Relaxed structures from a DFT study of S on C's site at the C core of the basal 90° Shockley partial in SiC (P63mc)

They can include metastable forms and reference structures, such as a clean host or a free molecule. Learned potentials proposed many of the starting structures, and made any amorphous part.

The defect in the dipole's cell (C447SSi448, charge +1, net moment 1 μB), relaxed in r2SCAN:
896
Lattice="19.5304 -20.1947 -1.4829 17.7455 20.1947 1.5496 0 0 12.3107" pbc="T T T"
C 7.009 -2.969 -0.076
Si 5.325 -2.268 -0.091
C 19.096 -17.971 -0.023
Si 20.891 -17.343 -0.02
C 20.983 -15.453 0.002
C 15.687 -15.422 -0.009
Si 17.459 -14.799 -0.001
Si 22.776 -14.827 0.011
C 17.499 -12.906 0.018
C 22.816 -12.926 0.031
Si 15.735 -12.273 0.016
Si 21.041 -12.286 0.028
C 10.431 -10.411 0.022
C 15.736 -10.394 0.032
C 21.053 -10.393 0.042
Si 13.963 -9.775 0.03
Si 19.273 -9.76 0.041
C 8.65 -7.952 0.004
C 13.941 -7.896 0.045
Si 10.423 -7.354 0.032
C 31.805 -5.318 0.031
Si 6.935 -4.855 -0.029
Si 28.175 -4.577 0.038
C 33.723 -2.813 0.001
C 28.165 -2.603 0.003
Si 31.955 -2.15 -0.017
Si 26.393 -12.318 0.05
C 26.4 -10.401 0.055
Si 24.62 -9.75 0.052
C 19.251 -7.864 0.056
C 24.615 -7.834 0.065
C 29.97 -7.826 0.053
Si 15.698 -7.257 0.053
Si 21.023 -7.232 0.064
Si 26.398 -7.179 0.067
C 10.416 -5.503 0.05
C 15.649 -5.374 0.072
C 20.97 -5.341 0.083
C 26.382 -5.258 0.081
Si 12.149 -4.82 0.068
Si 17.398 -4.728 0.08
Si 22.739 -4.694 0.092
C 12.105 -2.94 0.104
C 17.291 -2.836 0.099
C 22.624 -2.801 0.121
Si 10.349 -2.413 0.124
Si 15.503 -2.219 0.099
Si 20.799 -2.188 0.112
Si 26.224 -2.076 0.132
C 15.308 -0.332 0.11
C 20.585 -0.305 0.13
Si 13.51 0.287 0.128
Si 18.782 0.322 0.114
Si 24.049 0.369 0.192
C 25.842 -0.221 0.3
C 9.977 -0.581 0.395
C 8.438 -0.553 1.085
Si 4.641 0.356 1.225
C 29.614 -0.195 1.306
C 4.4 -2.914 1.443
Si 7.907 -2.383 1.437
C 2.887 -0.325 1.418
Si 31.401 0.388 1.43
Si 18.236 -17.331 1.517
C 23.662 -15.482 1.545
C 18.326 -15.441 1.536
Si 14.831 -14.773 1.533
Si 20.107 -14.811 1.543
Si 7.771 -7.358 1.535
C 7.785 -5.502 1.516
C 30.991 -2.759 1.534
Si 2.68 -2.231 1.46
Si 34.652 -2.187 1.533
Si 29.201 -2.051 1.503
C 34.864 -0.292 1.497
Si 36.66 0.334 1.512
C 4.949 2.184 1.452
C 31.582 2.276 1.502
Si 6.845 2.715 1.471
Si 33.353 2.885 1.519
Si 28.166 3.023 1.527
C 6.84 4.641 1.513
C 28.18 4.871 1.542
Si 29.949 5.454 1.541
C 12.209 9.782 1.549
Si 10.43 10.439 1.544
C 15.794 12.309 1.533
C 21.097 12.279 1.539
Si 17.576 12.926 1.532
Si 22.871 12.874 1.537
Si 12.237 12.974 1.53
C 17.631 14.82 1.513
C 22.907 14.754 1.514
Si 19.417 15.441 1.508
Si 14.088 15.483 1.509
C 19.532 17.342 1.483
Si 17.786 17.99 1.481
C 25.493 -12.958 1.581
C 14.857 -12.891 1.552
C 20.151 -12.914 1.562
Si 13.092 -12.267 1.551
Si 18.382 -12.281 1.56
Si 23.716 -12.299 1.573
C 13.088 -10.4 1.566
C 18.389 -10.394 1.576
C 23.727 -10.395 1.587
Si 11.314 -9.8 1.564
Si 16.614 -9.762 1.574
Si 21.943 -9.757 1.585
Si 27.292 -9.749 1.596
C 11.301 -7.936 1.574
C 16.589 -7.873 1.591
C 21.929 -7.854 1.601
C 27.294 -7.821 1.602
Si 13.056 -7.292 1.587
Si 18.353 -7.242 1.598
Si 23.707 -7.211 1.607
Si 29.076 -7.172 1.591
C 13.022 -5.418 1.608
C 18.298 -5.356 1.617
C 23.665 -5.313 1.626
C 29.088 -5.237 1.579
Si 9.549 -4.911 1.589
Si 14.761 -4.752 1.615
Si 20.057 -4.715 1.626
Si 30.917 -4.66 1.567
Si 25.444 -4.647 1.63
C 9.565 -3.082 1.634
C 14.675 -2.861 1.639
C 19.941 -2.822 1.648
Si 12.904 -2.26 1.643
Si 18.136 -2.202 1.643
C 10.579 2.115 1.6
C 15.952 2.204 1.632
C 21.255 2.229 1.64
C 26.431 2.391 1.637
Si 12.355 2.798 1.613
Si 17.714 2.838 1.628
Si 22.992 2.876 1.642
C 12.265 4.692 1.59
C 17.625 4.727 1.604
C 22.926 4.761 1.609
Si 8.644 5.29 1.556
Si 14.043 5.344 1.592
Si 19.388 5.364 1.603
Si 24.667 5.432 1.595
C 8.641 7.219 1.552
C 14.003 7.248 1.574
C 19.344 7.257 1.582
C 24.646 7.302 1.578
C 29.956 7.324 1.559
Si 12.214 7.872 1.564
Si 17.564 7.879 1.576
Si 22.872 7.892 1.579
Si 28.182 7.925 1.562
C 17.55 9.77 1.557
C 22.857 9.765 1.564
Si 15.775 10.407 1.551
Si 21.088 10.391 1.558
Si 26.4 10.379 1.564
C 25.351 -2.747 1.668
Si 23.489 -2.158 1.666
C 12.72 -0.37 1.673
C 17.937 -0.317 1.656
C 23.223 -0.28 1.717
Si 10.944 0.22 1.737
Si 16.131 0.311 1.658
Si 21.424 0.337 1.675
Si 26.622 0.545 1.882
Si 28.827 0.55 2.809
Si 8.386 0.2 2.879
Si 6.946 -4.888 3.043
C 7.006 -3.017 2.986
Si 5.267 -2.527 3.006
S 5.652 -0.381 2.952
C 32.227 -0.263 2.982
Si 2.035 0.324 2.978
Si 34.021 0.35 3.03
C 7.839 2.078 2.994
C 2.235 2.207 2.999
C 29.007 2.397 3.044
Si 4.046 2.824 2.998
Si 30.764 2.946 3.048
Si 5.942 5.317 3.042
Si 22.046 15.377 3.034
Si 16.764 15.46 3.048
C 16.88 17.36 3.026
C 19.096 -17.972 3.055
Si 20.89 -17.344 3.061
C 20.983 -15.454 3.079
C 15.688 -15.423 3.068
Si 17.46 -14.799 3.077
Si 22.775 -14.827 3.085
C 17.499 -12.907 3.095
C 22.816 -12.926 3.106
Si 15.736 -12.273 3.094
Si 21.042 -12.286 3.104
Si 26.393 -12.318 3.124
C 10.43 -10.41 3.1
C 15.736 -10.393 3.109
C 21.053 -10.393 3.12
C 26.4 -10.401 3.131
Si 13.963 -9.774 3.108
Si 19.273 -9.76 3.119
Si 24.62 -9.75 3.129
C 8.648 -7.945 3.085
C 13.941 -7.894 3.124
C 19.251 -7.864 3.135
C 24.615 -7.834 3.143
C 29.97 -7.826 3.131
Si 10.42 -7.343 3.113
Si 15.698 -7.256 3.132
Si 21.023 -7.232 3.142
Si 26.398 -7.179 3.145
C 10.409 -5.488 3.132
C 31.806 -5.318 3.108
Si 12.139 -4.798 3.144
Si 28.175 -4.577 3.115
C 33.724 -2.813 3.078
C 28.166 -2.603 3.081
Si 31.956 -2.15 3.06
C 34.2 2.24 3.055
Si 9.637 2.757 3.117
C 9.567 4.66 3.107
C 14.949 4.715 3.139
C 20.282 4.737 3.147
C 25.549 4.834 3.135
C 30.812 4.819 3.075
Si 11.352 5.321 3.122
Si 16.722 5.355 3.139
Si 22.036 5.381 3.143
Si 27.303 5.469 3.091
C 11.324 7.234 3.105
C 16.677 7.253 3.118
C 21.999 7.267 3.122
C 27.297 7.33 3.1
Si 9.538 7.867 3.092
Si 14.892 7.876 3.112
Si 20.223 7.88 3.118
Si 25.523 7.913 3.113
C 9.538 9.788 3.083
C 14.883 9.775 3.093
C 20.207 9.765 3.1
C 25.513 9.776 3.106
Si 13.105 10.418 3.087
Si 18.436 10.398 3.094
Si 23.739 10.382 3.1
C 13.122 12.329 3.072
C 18.45 12.294 3.074
C 23.739 12.258 3.083
Si 14.913 12.943 3.069
Si 20.224 12.903 3.073
C 14.966 14.839 3.051
C 20.27 14.793 3.052
C 15.647 -5.373 3.153
C 20.97 -5.341 3.161
C 26.382 -5.259 3.158
Si 17.397 -4.727 3.16
Si 22.739 -4.694 3.17
C 12.082 -2.908 3.174
C 17.286 -2.835 3.181
C 22.624 -2.801 3.2
Si 10.325 -2.326 3.165
Si 15.495 -2.217 3.185
Si 20.798 -2.188 3.191
Si 26.224 -2.076 3.209
C 10.14 -0.429 3.249
C 15.283 -0.331 3.211
C 20.584 -0.304 3.209
Si 13.469 0.284 3.239
Si 18.781 0.323 3.196
C 13.264 2.178 3.177
C 18.614 2.215 3.173
C 23.87 2.26 3.187
Si 15.039 2.823 3.168
Si 20.365 2.851 3.173
Si 25.572 2.971 3.174
Si 24.05 0.369 3.27
C 25.842 -0.221 3.378
C 7.735 -0.589 4.386
C 29.615 -0.195 4.383
C 2.85 -0.328 4.536
Si 31.402 0.387 4.507
C 4.931 2.186 4.542
Si 6.829 2.734 4.527
C 17.985 19.887 4.533
Si 18.236 -17.331 4.596
C 23.657 -15.465 4.625
C 18.327 -15.441 4.613
Si 14.831 -14.773 4.61
Si 20.107 -14.81 4.62
C 14.857 -12.891 4.629
C 20.152 -12.914 4.639
Si 13.091 -12.267 4.629
Si 18.382 -12.281 4.637
Si 23.715 -12.298 4.65
C 13.087 -10.4 4.643
Si 11.313 -9.799 4.641
C 11.3 -7.934 4.649
Si 7.771 -7.349 4.62
C 7.778 -5.486 4.608
Si 30.917 -4.661 4.644
C 4.392 -2.921 4.575
C 30.991 -2.759 4.612
Si 7.799 -2.412 4.564
Si 2.67 -2.235 4.557
Si 34.652 -2.187 4.611
Si 29.202 -2.051 4.58
C 34.864 -0.293 4.574
Si 36.659 0.333 4.592
C 31.583 2.276 4.58
Si 33.354 2.884 4.596
Si 28.166 3.023 4.604
C 6.834 4.651 4.572
C 28.18 4.872 4.619
Si 8.642 5.287 4.633
Si 29.948 5.454 4.619
C 8.64 7.217 4.63
C 29.955 7.324 4.637
Si 12.212 7.87 4.645
Si 28.181 7.925 4.64
C 12.208 9.781 4.629
C 17.549 9.769 4.636
C 22.857 9.766 4.642
Si 10.43 10.438 4.622
Si 15.775 10.406 4.63
Si 21.088 10.39 4.636
Si 26.4 10.383 4.644
C 15.794 12.309 4.611
C 21.095 12.278 4.617
Si 17.576 12.925 4.61
Si 22.868 12.873 4.618
Si 12.237 12.974 4.608
C 17.632 14.821 4.591
C 22.899 14.759 4.598
Si 19.418 15.438 4.589
Si 14.088 15.483 4.586
C 19.536 17.344 4.562
Si 17.787 17.99 4.56
C 25.492 -12.953 4.656
C 18.389 -10.394 4.653
C 23.727 -10.394 4.664
Si 16.614 -9.762 4.652
Si 21.943 -9.756 4.663
Si 27.291 -9.749 4.673
C 16.589 -7.873 4.668
C 21.929 -7.853 4.678
C 27.294 -7.822 4.68
Si 13.053 -7.287 4.662
Si 18.353 -7.242 4.676
Si 23.707 -7.211 4.684
Si 29.076 -7.172 4.668
C 13.015 -5.41 4.682
C 18.297 -5.355 4.695
C 23.666 -5.313 4.703
C 29.088 -5.238 4.656
Si 9.537 -4.869 4.657
Si 14.753 -4.747 4.693
Si 20.056 -4.714 4.704
Si 25.444 -4.647 4.708
C 9.529 -3 4.691
C 14.652 -2.854 4.719
C 19.939 -2.822 4.726
C 25.352 -2.747 4.745
Si 12.868 -2.25 4.73
Si 18.133 -2.201 4.723
Si 23.489 -2.158 4.743
C 17.932 -0.316 4.736
Si 16.123 0.311 4.744
Si 4.576 0.359 4.687
C 10.533 2.117 4.71
C 15.95 2.204 4.713
C 21.255 2.229 4.717
C 26.431 2.391 4.715
Si 12.329 2.781 4.71
Si 17.712 2.838 4.708
Si 22.992 2.876 4.72
C 12.253 4.682 4.672
C 17.623 4.727 4.683
C 22.926 4.761 4.686
Si 14.036 5.337 4.674
Si 19.387 5.364 4.681
Si 24.667 5.432 4.673
C 13.999 7.244 4.652
C 19.343 7.257 4.66
C 24.646 7.303 4.655
Si 17.563 7.877 4.655
Si 22.872 7.892 4.657
C 12.585 -0.37 4.803
C 23.223 -0.28 4.795
Si 21.425 0.338 4.753
Si 10.712 0.218 4.861
Si 26.623 0.545 4.959
Si 28.828 0.55 5.886
Si 7.284 0.224 5.95
C 19.094 -17.971 6.135
Si 20.888 -17.341 6.144
C 15.688 -15.423 6.146
Si 6.915 -4.873 6.141
C 6.961 -3.011 6.107
Si 5.283 -2.281 6.11
Si 31.956 -2.15 6.138
C 5.465 -0.371 6.094
C 32.227 -0.263 6.06
Si 2.004 0.321 6.091
Si 34.021 0.35 6.108
C 7.655 2.097 6.087
C 2.23 2.21 6.082
C 34.2 2.239 6.133
C 29.008 2.397 6.122
Si 4.043 2.849 6.097
Si 30.764 2.946 6.126
Si 5.938 5.326 6.116
C 13.122 12.329 6.15
Si 14.913 12.942 6.147
C 14.966 14.839 6.129
C 20.267 14.791 6.135
Si 22.043 15.372 6.15
Si 16.764 15.46 6.127
C 16.88 17.36 6.104
C 20.982 -15.45 6.158
Si 17.46 -14.799 6.154
Si 22.774 -14.82 6.168
C 17.499 -12.906 6.173
C 22.816 -12.92 6.186
Si 15.735 -12.272 6.171
Si 21.041 -12.284 6.182
Si 26.391 -12.317 6.204
C 10.429 -10.41 6.176
C 15.736 -10.393 6.187
C 21.052 -10.392 6.197
C 26.399 -10.401 6.209
Si 13.963 -9.773 6.185
Si 19.272 -9.759 6.196
Si 24.62 -9.75 6.207
C 8.648 -7.947 6.163
C 13.94 -7.893 6.198
C 19.251 -7.864 6.212
C 24.615 -7.834 6.22
C 29.97 -7.827 6.208
Si 10.416 -7.339 6.182
Si 15.697 -7.255 6.208
Si 21.023 -7.231 6.219
Si 26.398 -7.18 6.222
C 10.401 -5.48 6.196
C 15.644 -5.371 6.228
C 20.97 -5.341 6.238
C 26.382 -5.259 6.236
C 31.805 -5.318 6.186
Si 12.133 -4.803 6.223
Si 17.394 -4.726 6.236
Si 22.739 -4.694 6.248
Si 28.175 -4.577 6.193
C 33.724 -2.813 6.156
C 28.166 -2.603 6.158
C 18.615 2.215 6.25
Si 9.547 2.684 6.212
Si 15.033 2.82 6.247
C 9.528 4.62 6.19
C 14.945 4.712 6.218
C 20.282 4.737 6.225
C 25.549 4.834 6.213
C 30.812 4.819 6.152
Si 11.328 5.296 6.202
Si 16.719 5.353 6.217
Si 22.036 5.381 6.221
Si 27.303 5.469 6.169
C 11.314 7.22 6.183
C 16.676 7.252 6.196
C 21.999 7.267 6.199
C 27.297 7.33 6.177
Si 9.534 7.865 6.171
Si 14.89 7.874 6.19
Si 20.223 7.88 6.196
Si 25.522 7.914 6.19
C 9.537 9.787 6.161
C 14.882 9.773 6.171
C 20.206 9.764 6.177
C 25.513 9.776 6.184
Si 13.105 10.417 6.165
Si 18.435 10.397 6.172
Si 23.74 10.383 6.178
C 18.448 12.293 6.152
C 23.74 12.26 6.162
Si 20.222 12.901 6.153
C 12.065 -2.916 6.258
C 17.279 -2.833 6.257
C 22.624 -2.801 6.277
Si 10.297 -2.374 6.279
Si 15.484 -2.215 6.261
Si 20.798 -2.188 6.268
Si 26.224 -2.076 6.287
C 15.26 -0.33 6.285
C 20.585 -0.304 6.287
Si 13.431 0.281 6.322
Si 18.781 0.323 6.273
Si 24.051 0.369 6.347
C 13.258 2.174 6.258
C 23.871 2.26 6.265
Si 20.365 2.851 6.251
Si 25.572 2.971 6.251
C 9.849 -0.545 6.538
C 25.844 -0.221 6.455
C 8.25 -0.559 7.272
C 29.614 -0.195 7.46
C 4.398 -2.892 7.641
Si 7.869 -2.396 7.607
Si 2.676 -2.223 7.639
C 2.864 -0.323 7.619
Si 4.667 0.3 7.626
Si 31.401 0.387 7.584
C 4.914 2.188 7.625
Si 6.765 2.779 7.623
C 19.527 17.341 7.649
Si 17.782 17.989 7.643
C 17.965 19.887 7.622
Si 18.235 -17.329 7.675
C 23.654 -15.467 7.705
C 18.326 -15.44 7.691
Si 14.831 -14.773 7.687
Si 20.106 -14.808 7.699
C 14.857 -12.89 7.707
C 20.151 -12.912 7.717
C 25.489 -12.946 7.739
Si 13.091 -12.267 7.706
Si 18.382 -12.28 7.715
Si 23.713 -12.293 7.73
C 13.087 -10.399 7.72
C 18.388 -10.393 7.731
C 23.726 -10.391 7.742
Si 11.313 -9.798 7.716
Si 16.613 -9.762 7.729
Si 21.942 -9.755 7.74
C 11.298 -7.932 7.722
C 16.588 -7.873 7.745
Si 7.766 -7.354 7.698
Si 13.053 -7.29 7.737
Si 29.076 -7.172 7.746
C 7.775 -5.498 7.684
C 29.088 -5.238 7.734
Si 9.537 -4.907 7.745
Si 30.917 -4.661 7.722
C 30.991 -2.759 7.689
Si 34.65 -2.187 7.691
Si 29.202 -2.051 7.658
C 34.859 -0.292 7.656
Si 36.652 0.334 7.679
C 31.583 2.276 7.657
Si 33.354 2.884 7.673
Si 28.166 3.023 7.682
C 6.817 4.679 7.662
C 12.243 4.673 7.749
C 28.18 4.871 7.697
Si 8.631 5.287 7.714
Si 14.029 5.333 7.75
Si 29.949 5.454 7.696
C 8.639 7.217 7.709
C 13.995 7.24 7.73
C 19.343 7.257 7.737
C 24.646 7.303 7.732
C 29.955 7.324 7.715
Si 12.208 7.864 7.721
Si 17.562 7.877 7.732
Si 22.872 7.892 7.734
Si 28.181 7.925 7.717
C 12.207 9.777 7.705
C 17.55 9.769 7.714
C 22.857 9.766 7.719
Si 10.429 10.438 7.699
Si 15.775 10.405 7.707
Si 21.087 10.388 7.714
Si 26.399 10.383 7.721
C 15.794 12.308 7.689
C 21.092 12.275 7.696
Si 17.575 12.925 7.689
Si 22.865 12.868 7.701
Si 12.237 12.974 7.686
C 22.892 14.741 7.687
C 17.63 14.819 7.67
Si 19.414 15.439 7.672
Si 14.088 15.483 7.664
Si 27.291 -9.75 7.752
C 21.928 -7.852 7.756
C 27.294 -7.822 7.758
Si 18.353 -7.242 7.753
Si 23.707 -7.211 7.762
C 13.015 -5.415 7.757
C 18.297 -5.355 7.771
C 23.666 -5.313 7.781
Si 14.752 -4.748 7.769
Si 20.056 -4.714 7.78
Si 25.445 -4.647 7.786
C 9.546 -3.073 7.796
C 14.648 -2.855 7.795
C 19.938 -2.822 7.802
C 25.352 -2.747 7.823
Si 12.862 -2.255 7.808
Si 18.132 -2.201 7.797
Si 23.49 -2.158 7.82
C 17.93 -0.315 7.809
Si 16.117 0.31 7.814
Si 21.428 0.338 7.829
C 10.512 2.089 7.786
C 15.95 2.203 7.788
C 21.257 2.229 7.794
C 26.431 2.391 7.793
Si 12.313 2.772 7.783
Si 17.712 2.838 7.784
Si 22.993 2.877 7.797
C 17.623 4.726 7.76
C 22.927 4.761 7.764
Si 19.387 5.364 7.759
Si 24.668 5.432 7.75
C 12.565 -0.373 7.881
C 23.225 -0.28 7.872
Si 10.686 0.192 7.992
Si 26.623 0.545 8.037
Si 7.479 0.211 8.927
Si 28.828 0.55 8.964
C 5.595 -0.366 9.077
C 32.224 -0.263 9.138
C 7.681 2.105 9.138
C 19.093 -17.969 9.213
Si 20.888 -17.338 9.217
C 15.687 -15.422 9.224
C 20.981 -15.448 9.237
Si 17.459 -14.798 9.232
Si 22.773 -14.819 9.244
Si 15.736 -12.273 9.249
C 8.648 -7.95 9.24
Si 6.928 -4.857 9.207
C 6.997 -2.981 9.162
C 33.722 -2.813 9.234
C 28.166 -2.603 9.236
Si 5.315 -2.264 9.156
Si 31.954 -2.15 9.216
Si 2.027 0.323 9.155
Si 34.016 0.351 9.187
C 2.227 2.214 9.163
C 34.198 2.24 9.212
C 29.007 2.397 9.199
Si 4.04 2.838 9.164
Si 30.764 2.946 9.203
C 30.812 4.819 9.23
Si 5.93 5.337 9.203
Si 27.303 5.469 9.246
Si 9.534 7.866 9.248
C 9.537 9.787 9.238
C 14.882 9.772 9.248
Si 13.104 10.416 9.242
Si 18.436 10.399 9.249
C 13.122 12.328 9.227
C 18.451 12.295 9.23
C 23.738 12.254 9.242
Si 14.913 12.942 9.224
Si 20.225 12.908 9.231
C 14.965 14.839 9.207
C 20.273 14.798 9.213
Si 22.05 15.404 9.217
Si 16.763 15.46 9.206
C 16.876 17.359 9.185
C 17.499 -12.906 9.251
C 22.815 -12.92 9.265
Si 21.041 -12.284 9.261
Si 26.392 -12.317 9.284
C 10.43 -10.41 9.254
C 15.736 -10.394 9.264
C 21.052 -10.391 9.275
C 26.399 -10.401 9.288
Si 13.963 -9.774 9.262
Si 19.272 -9.759 9.274
Si 24.62 -9.75 9.286
C 13.94 -7.896 9.274
C 19.251 -7.864 9.289
C 24.615 -7.834 9.298
C 29.97 -7.826 9.286
Si 10.42 -7.352 9.264
Si 15.697 -7.256 9.285
Si 21.023 -7.232 9.297
Si 26.397 -7.179 9.3
C 10.409 -5.501 9.281
C 15.646 -5.373 9.304
C 20.97 -5.341 9.316
C 26.382 -5.259 9.314
C 31.805 -5.318 9.264
Si 12.139 -4.814 9.302
Si 17.395 -4.727 9.313
Si 22.739 -4.694 9.325
Si 28.175 -4.577 9.271
C 12.082 -2.929 9.341
C 17.282 -2.834 9.333
Si 15.488 -2.217 9.334
Si 20.799 -2.188 9.344
Si 18.786 0.323 9.344
C 13.257 2.173 9.328
C 18.617 2.215 9.325
C 23.871 2.26 9.343
Si 9.554 2.694 9.284
Si 15.033 2.82 9.32
Si 20.367 2.851 9.327
Si 25.572 2.971 9.329
C 9.532 4.626 9.268
C 14.944 4.711 9.293
C 20.283 4.738 9.302
C 25.549 4.833 9.291
Si 11.328 5.298 9.279
Si 16.719 5.354 9.293
Si 22.037 5.381 9.298
C 11.314 7.22 9.261
C 16.675 7.252 9.273
C 22 7.267 9.276
C 27.298 7.33 9.255
Si 14.889 7.873 9.266
Si 20.223 7.88 9.273
Si 25.523 7.913 9.268
C 20.207 9.764 9.256
C 25.513 9.775 9.261
Si 23.739 10.38 9.257
C 22.625 -2.801 9.354
Si 10.318 -2.403 9.365
Si 26.224 -2.076 9.365
C 15.265 -0.331 9.356
C 20.587 -0.304 9.361
Si 13.436 0.28 9.39
Si 24.051 0.369 9.425
C 25.844 -0.221 9.533
C 9.895 -0.57 9.65
C 8.307 -0.557 10.345
C 29.613 -0.195 10.539
Si 4.747 0.293 10.619
C 4.42 -2.882 10.703
Si 7.892 -2.389 10.675
Si 2.693 -2.221 10.702
Si 29.201 -2.051 10.736
C 2.913 -0.322 10.672
C 34.858 -0.292 10.732
Si 36.651 0.335 10.749
Si 31.4 0.388 10.663
C 4.936 2.183 10.688
C 31.582 2.276 10.735
Si 6.785 2.768 10.689
C 6.825 4.672 10.737
C 17.631 14.82 10.748
Si 19.417 15.443 10.748
Si 14.087 15.483 10.742
C 19.528 17.342 10.727
Si 17.785 17.992 10.722
C 17.973 19.889 10.702
Si 18.234 -17.329 10.752
C 23.66 -15.468 10.78
C 18.326 -15.44 10.77
Si 14.831 -14.773 10.765
Si 20.106 -14.809 10.777
C 25.494 -12.957 10.819
C 14.857 -12.891 10.785
C 20.151 -12.913 10.796
Si 13.092 -12.268 10.784
Si 18.382 -12.28 10.793
Si 23.716 -12.299 10.809
C 13.089 -10.401 10.798
C 18.388 -10.393 10.809
C 23.727 -10.394 10.821
Si 11.314 -9.802 10.795
Si 16.613 -9.762 10.807
Si 21.943 -9.756 10.818
Si 27.292 -9.749 10.83
C 11.302 -7.94 10.803
C 16.588 -7.873 10.822
C 21.929 -7.853 10.833
C 27.294 -7.821 10.836
Si 7.767 -7.352 10.773
Si 13.056 -7.295 10.816
Si 18.353 -7.242 10.83
Si 23.707 -7.211 10.84
Si 29.076 -7.172 10.824
C 7.777 -5.492 10.757
C 13.022 -5.422 10.835
C 18.298 -5.356 10.848
C 29.088 -5.237 10.812
Si 9.544 -4.916 10.824
Si 14.757 -4.751 10.847
Si 30.916 -4.661 10.8
C 30.99 -2.76 10.767
Si 34.65 -2.187 10.768
Si 33.353 2.885 10.752
Si 28.166 3.023 10.759
C 12.249 4.676 10.825
C 17.625 4.728 10.836
C 22.926 4.761 10.841
C 28.18 4.871 10.775
Si 8.635 5.29 10.791
Si 14.033 5.335 10.826
Si 19.388 5.365 10.835
Si 24.668 5.431 10.828
Si 29.949 5.454 10.774
C 8.64 7.218 10.786
C 13.997 7.242 10.807
C 19.344 7.257 10.815
C 24.646 7.302 10.81
C 29.956 7.324 10.792
Si 12.209 7.867 10.798
Si 17.563 7.879 10.809
Si 22.872 7.891 10.812
Si 28.182 7.925 10.794
C 12.207 9.779 10.782
C 17.55 9.77 10.791
C 22.857 9.764 10.797
Si 10.429 10.438 10.776
Si 15.775 10.406 10.784
Si 21.088 10.391 10.791
Si 26.399 10.38 10.799
C 15.794 12.308 10.766
C 21.096 12.279 10.773
Si 17.576 12.926 10.766
Si 22.868 12.878 10.775
Si 12.237 12.974 10.763
C 22.901 14.757 10.756
C 23.666 -5.313 10.859
Si 20.057 -4.715 10.857
Si 25.444 -4.647 10.863
C 9.559 -3.085 10.879
C 14.662 -2.858 10.872
C 19.941 -2.822 10.879
C 25.352 -2.747 10.9
Si 12.882 -2.26 10.885
Si 18.137 -2.202 10.872
Si 23.489 -2.158 10.898
C 17.942 -0.316 10.88
C 23.224 -0.28 10.95
Si 16.138 0.311 10.88
Si 21.426 0.337 10.907
C 10.529 2.086 10.856
C 15.957 2.204 10.859
C 21.255 2.229 10.872
C 26.431 2.391 10.87
Si 12.326 2.775 10.855
Si 17.716 2.839 10.858
Si 22.992 2.876 10.875
C 12.605 -0.374 10.956
Si 10.736 0.184 11.075
Si 26.622 0.545 11.115
Si 7.535 0.218 12.014
Si 28.827 0.55 12.042
C 5.624 -0.368 12.132
C 32.225 -0.262 12.216
Si 2.026 0.323 12.196
C 7.711 2.102 12.209
C 2.237 2.212 12.234
Si 4.053 2.846 12.222
Si 34.018 0.351 12.265
C 34.198 2.24 12.29
C 29.007 2.397 12.277
Si 30.764 2.946 12.281
C 9.542 4.632 12.342
C 30.812 4.819 12.308
Si 5.943 5.319 12.284
Si 27.303 5.469 12.324
C 11.317 7.226 12.339
C 16.678 7.254 12.35
C 27.298 7.33 12.332
Si 9.536 7.867 12.325
Si 14.892 7.876 12.342
Si 25.522 7.912 12.345
C 9.538 9.788 12.316
C 14.883 9.774 12.325
C 20.207 9.765 12.333
C 25.513 9.773 12.339
Si 13.105 10.418 12.318
Si 18.437 10.4 12.326
Si 23.739 10.381 12.333
C 13.122 12.329 12.304
C 18.453 12.297 12.308
C 23.74 12.255 12.316
Si 14.913 12.942 12.302
Si 20.228 12.91 12.307
C 14.965 14.839 12.284
C 20.279 14.802 12.288
Si 22.059 15.411 12.284
Si 16.762 15.46 12.282
C 16.875 17.359 12.261
C 13.281 2.179 12.396
C 18.615 2.215 12.404
C 23.87 2.26 12.42
Si 9.585 2.705 12.352
Si 15.047 2.827 12.393
Si 20.365 2.851 12.406
Si 25.572 2.971 12.407
C 14.952 4.717 12.37
C 20.283 4.737 12.38
C 25.549 4.833 12.368
Si 11.337 5.306 12.355
Si 16.724 5.357 12.37
Si 22.036 5.38 12.376
C 21.999 7.267 12.355
Si 20.223 7.881 12.351
C 17.978 19.888 13.765
